Calculated properties

When the dissociation of adsorbed Zn(C2H5)Cl into adsorbed Zn(C2H5) and Cl on Mo(110) is calculated with RPBE//rev-vdW-DF2 (remark: no saddle, as the path falls straight to the products; a reactant or product has no intact minimum), the maximum energy along the proposed reaction path, relative to the gas-phase reactant is -0.58 eV.
When dissociative splitting of O2(ads) to 2 O(ads) over Al-terminated Al3Ta (110) is calculated with optB88-vdW//rev-vdW-DF2 (remark: the same calculation in rev-vdW-DF2 missed its lab check; it probably has a faster way to split; no saddle, as the path falls straight to the products; a reactant or product has no intact minimum), the maximum energy along the proposed reaction path, relative to the gas-phase reactant is -3.04 eV.